Calculated properties

* a-InGaZnO4 cooled at a rate of 270 × 10¹² K/s, O atom (bonded to 1 In, 1 Ga and 2 Zn at 1.90 to 2.23 Å), sample 1, generated by quenching, no defect introduced: LAK on r2SCAN geometries (remark: such values missed their lab check; a learned potential made the glass) quadrupole coupling C_Q of ¹⁷O -1.95 MHz
* O vacancy holding two H in amorphous Ga-Zn oxide (Ga:Zn = 2:1), avg. over sites: DFT-HSE06 (remark: a learned potential made the glass; not checked against measurements; the RPA puts such levels lower in energy) transition level below conduction band (+2/0) 0.07 eV, transition level below conduction band (+2/0, after any downhill hop at each charge) 0.12 eV
* Ga dangling bond with two As and one O back-bond near the Al2O3/cation-terminated In0.5Ga0.5As(001) interface, 0.5 Å into the In0.5Ga0.5As from interface 2, the lower cation-terminated (001) face of In0.5Ga0.5As against Al2O3, total charge +1, reaction: Ga-H + H in a bond of the channel → bare Ga + H2: DFT-r2SCAN (remark: one path at one site in one model; the bonds that change differ from those named; only H's modes are counted; not checked against measurements) zero-point correction to the forward barrier (with hydrogen) -0.043 eV, zero-point correction to the forward barrier (with deuterium) -0.031 eV, zero-point correction to the reverse barrier (with hydrogen) -0.031 eV, zero-point correction to the reverse barrier (with deuterium) -0.022 eV, zero-point correction to the reaction energy (with hydrogen) -0.012 eV, zero-point correction to the reaction energy (with deuterium) -0.008 eV
* an In dangling bond (backed by two P and one O) near the interface of HfO2 on In-terminated InP(001), 0.9 Å into the InP from interface 2, the lower cation-terminated (001) face of InP against HfO2, total charge 0, reaction: In• + H2 → In-H + H: r2SCAN + transition-state theory with a kT/h prefactor (remark: one path at one site in one model; the released atom ends up bonded, not free; not checked against measurements) log10 of the zero-point-corrected forward rate per second (at 125 °C) -7.8, log10 of the zero-point-corrected forward rate per second (at 400 °C) 0.9, log10 of the zero-point-corrected reverse rate per second (at 125 °C) 7.9, log10 of the zero-point-corrected reverse rate per second (at 400 °C) 10.2